DFT results

Formula	Space group	System	Method	Remark	Result
CH3OH* → CH3* + OH* on Si-terminated IrSi(011) (b < a < c)	-	-	harmonic transition-state theory on r2SCAN+rVV10//rev-vdW-DF2	the same calculation in rev-vdW-DF2 missed its lab check on barriers	log10 of the forward rate constant in s⁻¹ at 200 °C 2.5; log10 of the forward rate constant in s⁻¹ at 300 °C 4.4; log10 of the forward rate constant in s⁻¹ at 400 °C 5.8; log10(k_rev/s⁻¹) at 300 °C, per site at unit coverages -13.0; log10 of the reaction probability per gas-surface collision at 300 °C -2.0
a free-standing (011) film of 8 cation layers cut from polar orthorhombic (Pca21) HfO2	-	polar axis c, with 2 × (F⁻ added on the positive face and O replaced by F on the negative face) per 37 Å² cell	r2SCAN on r2SCAN+rVV10 geometries	not checked against measurements; includes the effect of the field from its faces' net charge; it may have no barrier to the lower form; only metastable	area-normalized excess energy ΔE/2A (average of both faces, relative to the crystal and free HF and H2O at 0 K) 0.773 J/m^2; formation energy relative to bulk monoclinic P21/c and gas-phase HF and H2O at 0 K 285.6 meV per cation
CaF2	Fm-3m, No. 225	cubic fluorite phase, [100] tensile loading, zero lateral and shear stresses	r²SCAN	-	smallest Christoffel matrix eigenvalue ρv² over all directions at 10% tensile strain 19.0 GPa
3R-MoS2	-	In_Mo center	DD-RSH-CAM	this method missed its lab check on levels	zero-phonon line (ZPL) for electron capture at q = 0 1.01 eV; reorganization energy for electron capture by the q = 0 defect 0.06 eV; emission maximum assuming radiative electron capture by a center of charge 0 0.95 eV; emission FWHM at 300 K for electron capture in charge state 0 0.13 eV
Rh	Fm-3m	Co on Rh's site at the 1/2⟨110⟩ 60° dislocation, Burgers vector 1/2⟨110⟩, line along ⟨110⟩, glide plane (111), one defect per 8.0 Å of line	r2SCAN on PBEsol geometries	this method missed its lab check in other metals; relaxed with another moment than this method's	binding energy to the dislocation (positive = attractive) 0.30 eV
TaPd	P4/nmm, No. 129	-	RPBE + Boltzmann transport with electron-phonon scattering	the same calculation in r2SCAN missed its lab check	electrical resistivity due to phonon scattering at 295 K, current along a 13.2 μΩ-cm; electrical resistivity due to phonon scattering at 295 K, current along c 26.1 μΩ-cm; electron-phonon resistivity ρ_e-ph at 295 K (inverse of the orientationally averaged conductivity) 15.8 μΩ-cm; carrier mean free path of the electrons at 295 K, as the ρλ product over the electron-phonon resistivity 7.65 nm
Mo(NH)(OH)_ads → Mo(NH)_ads + OH_ads on Mo2N(001) (β phase, Mo/N surface termination)	-	-	optB88-vdW//rev-vdW-DF2	this method puts whole depositions too far uphill; the program warned about an electronic state	ΔE_r (each adsorbed species calculated separately) 1.34 eV
single gas-phase pair of neutral He and Tl atoms	-	lowest-lying state found, rV(r)/(Z_1Z_2) in atomic units	scalar-relativistic r2SCAN	not checked against measurements; lacks spin-orbit coupling, which matters here	screening function at an interatomic distance of 2 Å 0.000588; screening function at an interatomic distance of 2.2 Å 0.000315; screening function at an interatomic distance of 2.4 Å 0.000163; screening function at an interatomic distance of 2.6 Å 8.05e-05; screening function at an interatomic distance of 2.8 Å 3.75e-05
Al segregated at the fcc Cu Σ5 (310)[001] symmetric tilt GB	-	occupying Cu lattice sites, 2.47 solutes per nm²	r2SCAN + Landauer transport	this method missed its lab check on pure metals' clean boundaries; the functionals differ widely on the added resistance; may not be converged	Δγ_GB (specific resistance change from the clean GB) -0.001 fΩ m²; RA product 0.151 fΩ m²; ⟨R⟩, average electron reflection probability 14.8 %; area-normalised Landauer conductance, G/A 0.9758 ×10¹⁵ S/m²
interstitial O in amorphous In-Zn oxide (In:Zn = 1:2)	-	-	r²SCAN	a learned potential made the glass; not checked against measurements, and a related check on crystals missed	site-to-site variation (standard deviation) of the 0/-2 defect level 0.23 eV; site-to-site spread (1σ) in the (0/-2) defect level position above E_v 0.20 eV
Pca2_1 ZrO2:(Y,Ti) with 12.5% Y and 6.25% Ti on the cation sublattice and 3.12% charge-compensating V_O on the O sublattice	-	no applied stress, one SQS realization with cell contents Zr26Y4Ti2O62	r2SCAN+rVV10	the polar phase is strongly distorted	density 5.803 g cm⁻³; effective frequency of the polar phonons 283 cm^-1
gas-phase dissociative electron attachment e⁻ + n-C5H12 → nPr + C2H5⁻	-	parent molecule: pentane	B2GP-PLYP-D3(BJ)//ωB97X-D3(BJ)	not checked against measurements	thermochemical threshold at 0 K 3.94 eV
wurtzite ZnO	P63mc, No. 186	V_Zn-V_O associate, charge 0, atom: Zn with 3 O at 1.89 to 1.90 Å, 2.4 Å from the defect	r2SCAN ΔSCF	such values missed their lab check, which had only other elements	change in zinc 2p binding energy from its perfect-crystal value 1.07 eV; initial-state term of ΔE_B(Zn 2p) (defective minus perfect crystal) 1.27 eV; final-state term of the Zn 2p CLS (referenced to the defect-free bulk) -0.20 eV
Au	Fm-3m, No. 225	V_Au-mediated Al_Au diffusion, path: the lowest for long-range travel	r²SCAN	a rival form or path lies close; the same calculation in PBEsol missed its lab check	lowest principal value of the migration dipole tensor, P_saddle − ⟨P_ground⟩ with the ground state averaged over its orientations (positive when it dilates the lattice) 1.4 eV; middle eigenvalue of ΔP = P_saddle − ⟨P_ground state⟩, with ⟨ ⟩ the average over orientations (positive for lattice expansion) 3.6 eV; largest eigenvalue of ΔP_ij = P_ij(saddle) − ⟨P_ij(ground state)⟩ averaged over orientations (positive for lattice expansion) 5.0 eV
single gas-phase pair of neutral Ar and Sc atoms	-	lowest-energy electronic solution found, vs. two non-interacting atoms	scalar-relativistic Hartree-Fock	not checked against measurements	interaction energy ΔE_int at 1.1 Å 66.55 eV; interaction energy ΔE_int at 1.2 Å 48.00 eV; interaction energy ΔE_int at 1.3 Å 34.51 eV; interaction energy ΔE_int at 1.4 Å 24.85 eV; interaction energy ΔE_int at 1.5 Å 17.94 eV; interaction energy ΔE_int at 1.6 Å 12.90 eV
O interstitial in 10:1:1 (In:Ga:Zn) amorphous In-Ga-Zn oxide	-	at a site where it rests at charge 0 as a peroxide ion, with O bonded to Ga at 1.86 Å, In at 2.40 Å, and O bonded to Zn at 2.19 Å, In at 2.20 Å, In at 2.22 Å	HSE06 (relaxed in HSE06)	a learned potential made the glass; not checked against measurements, and a related check on crystals missed; the RPA puts such levels lower in energy; one site in one model	transition level ε(0/2-) measured down from the CBM 0.94 eV
As substituting for Si at the coincidence interface of tetragonal WSi2(110) with Ti-terminated TiN(111)	-	substituting on the most compressed Si site, one solute atom per 0.71 nm², matched at 4:9 surface cells, rotated by 0.2°, TiN strained by 1.2% and 0.4%	r²SCAN	not checked against measurements; an idealized interface, with no sites tried inside the TiN	bulk-to-segregation-site energy difference for the solute, substitutional in bulk WSi2 as reference (negative = exothermic segregation) -0.55 eV
amorphous 1:4:1 indium-gallium-zinc oxide	-	Ga atom (bonded to 4 O; 3.35 Å from the defect) at an O vacancy holding two H (charge 0; as two H on metals; the missing O was bonded to 1 In and 2 Ga; nearest metals Ga at 2.1 Å, Ga at 2.4 Å, In at 2.5 Å, Ga at 2.9 Å and Ga at 3.3 Å)	r²SCAN	not checked against measurements; a learned potential made the glass; with the core hole its sign may differ	initial-state Ga 1s core-level binding energy shift relative to the Ga average in the defect-free film 0.32 eV; Ga 1s binding energy shift without final-state effects, relative to the same atom in the absence of the defect 0.00 eV
reaction Ni(tmeda)* → Ni* + tmeda* on Ni/Si-terminated NiSi(111)	-	tmeda: tetramethylethylenediamine	harmonic transition-state theory on rev-vdW-DF2	this method missed its lab check on barriers	log10 of the forward rate constant in s⁻¹ at 200 °C 4.9; log10 of the forward rate constant in s⁻¹ at 300 °C 6.5; log10 of the forward rate constant in s⁻¹ at 400 °C 7.7; log10(k_rev/s⁻¹) at 300 °C, per site at unit coverages 10.2
wz-Al0.75Sc0.25N with Si and compensating vacancies on 12.5% and 4.17% of the cation lattice sites, respectively	-	no applied stress, one SQS realization with cell contents Al28Sc12Si6N48	GGA-PBEsol	-	ε_11^S (static, ⊥ c) 10.08; ε_33^S (static) 14.50
second intermediate minimum on the reaction path for Si–N bond rupture by H2O with H3PO4 assistance in the water-solvated SiN_x model cluster Si(NH2)2(OH)-NH2	-	3 further explicit waters, etchant at 1 mol/L, associative path; at this point: adduct	B3LYP-D4/C-PCM	-	Si–N(leaving group) distance 1.940 Å
O2 on the mixed cobalt/silicon-terminated CoSi2 (110) surface	-	-	optB88-vdW//rev-vdW-DF2	the same calculation in rev-vdW-DF2 missed its lab check on binding energies	adsorption Gibbs free energy ΔG_ads(T, p) at T = 200 °C and p = 10 Pa, harmonic approximation -1.98 eV; adsorption Gibbs free energy ΔG_ads(T, p) at T = 300 °C and p = 10 Pa, harmonic approximation -1.73 eV; adsorption Gibbs free energy ΔG_ads(T, p) at T = 400 °C and p = 10 Pa, harmonic approximation -1.50 eV
F interstitial in 4:2:3 (In:Ga:Zn) amorphous In-Ga-Zn oxide	-	site occupied as fluoride at defect charge -1, F sitting 2.01 and 2.46 Å from two Zn cations and 2.35 Å from one In, electron chemical potential at the CBM, ½F2 reference state	r²SCAN	a learned potential made the glass; not checked against measurements; one site in one model	formation energy of the defect in the -1 charge state -2.62 eV
YHg3	P63/mmc, No. 194	r2SCAN-relaxed structure	r2SCAN+SOC	-	a-axis ρ₀λ figure of merit in the constant-mean-free-path approximation 13.8 ×10⁻¹⁶ Ω m²; ρλ along the c axis at constant λ 15.3 ×10⁻¹⁶ Ω m²; resistivity × mean free path (constant MFP, based on direction-averaged conductivity) 14.3 ×10⁻¹⁶ Ω m²